Simulation summary

GGA-PBEsol gives the (001) surface of scheelite-type BiAsO$_{4}$ (11.6 Å film) a γ$_{surf}$ of 0.55 J m-2.